Crystal, Functional, Remark, Static dielectric constant
amorphous Si57Al43 oxynitride with 10% N, r²SCAN, a learned potential made the glass, 6.067